Calculated properties

compound	symmetry	case	method	remark	energy of formation [eV]
tantalum niobium carbide Ta2Nb2C3	R3m	neutral niobium vacancy (6-fold site), supercell size: 28 atoms, reference: pure elements	MACE-MPA-0 (machine-learned potential)	-	4.42
Al2GaAs3	Cc	neutral Al-on-Ga antisite, 36-atom cell, from the pure elements	LAK	doubtful: it includes the strain energy of another functional's geometry	-0.22
ordered Ga0.5Al0.5As	Cm	neutral hydrogen in an interstitial position, supercell size: 32 atoms, reference: pure elements	PET-OMAD-S (machine-learned potential)	-	1.27
niobium tin sulfide NbSnS2	P6_3/mmc	neutral tin vacancy, supercell size: 32 atoms, reference: pure elements	r2SCAN	doubtful: it includes the strain energy of another functional's geometry	0.84
zirconium niobium carbide ZrNbC2	R-3m	neutral carbon vacancy, supercell size: 28 atoms, reference: pure elements	PBEsol	-	0.51
L21 NbRu2Al	-	neutral antisite niobium on the aluminum sublattice, supercell size: 32 atoms, reference: pure elements	PBEsol	doubtful: it includes the strain energy of another functional's geometry	1.84
B2 PdAl	Pm-3m	neutral palladium vacancy, 32-atom cell, Al-rich growth conditions	PET-OMat-S (machine-learned potential)	-	-0.03
ordered Na0.5Li0.5NbO3	R3	neutral lithium self-interstitial, supercell size: 40 atoms, reference: pure elements	BLYP	doubtful: it includes the strain energy of another functional's geometry	-0.66
Ni6MnO8	R-3m	neutral Mn-on-Ni antisite (site 2 of 2), 30-atom cell, from the pure elements	PBE	doubtful	-2.52
Ge2BiSb3Te8	Pm	neutral antimony vacancy (next to 3 Sb and 3 Te), supercell size: 28 atoms, reference: pure elements	PBEsol	-	0.83
ordered YSc0.5Al0.5N2	R-3m	neutral antisite aluminum on the scandium sublattice, supercell size: 32 atoms, reference: pure elements	MACE-MPA-0 (machine-learned potential)	-	2.69
orthorhombic magnesium silicon nitride	Pna2_1	neutral magnesium vacancy, supercell size: 32 atoms, reference: pure elements	PBEsol	doubtful: it includes the strain energy of another functional's geometry	6.36
ZrSSe	P3m1	neutral Se vacancy, 27-atom cell, from the pure elements	rev-vdW-DF2	-	2.96
magnesium cadmium zinc oxide MgCdZnO3	P3m1	neutral antisite cadmium on the magnesium sublattice, supercell size: 24 atoms, reference: pure elements	PET-OMAD-S (machine-learned potential)	-	3.92
ordered Hf0.25Zr0.75O2	Amm2	neutral oxygen vacancy (site 6 of 6), supercell size: 24 atoms, reference: pure elements	PBEsol	-	6.21
rock-salt niobium carbide	-	neutral carbon vacancy, 32-atom cell, Nb-rich growth conditions	WC	doubtful: it includes the strain energy of another functional's geometry	-1.01
tantalum molybdenum selenide TaMoSe4	P-6m2	neutral antisite selenium on the molybdenum sublattice, supercell size: 24 atoms, reference: pure elements	PET-OMat-S (machine-learned potential)	doubtful: it includes the strain energy of another functional's geometry	4.53
InAlAsBi	Pmm2	neutral Bi-on-Al antisite, 32-atom cell, from the pure elements	SCAN	doubtful: it includes the strain energy of another functional's geometry	1.39
ordered Sn1.5Ge1.5N4	R3	neutral nitrogen vacancy (next to 3 Sn), supercell size: 28 atoms, reference: pure elements	PBE	-	0.52
Sn5Ge11	Pmm2	neutral Ge vacancy (site 4 of 7), 32-atom cell, Sn-rich	r2SCAN	doubtful: it includes the strain energy of another functional's geometry	1.89
stannite Cu2CdGeSe4	I-42m	neutral Cd vacancy, 32-atom cell, from the pure elements	PET-OMat-S (machine-learned potential)	-	1.48
yttrium scandium nitride Y2Sc3N5	C2/m	neutral scandium self-interstitial, supercell size: 30 atoms, reference: pure elements	SevenNet-0 (machine-learned potential)	-	3.84
B2 AuZn	Pm-3m	neutral Au vacancy, 32-atom cell, Zn-rich	PET-OMAD-S (machine-learned potential)	-	0.11
beryllium zinc selenide BeZnSe2	P3m1	neutral antisite beryllium on the zinc sublattice, supercell size: 36 atoms, reference: pure elements	PBEsol	-	-0.37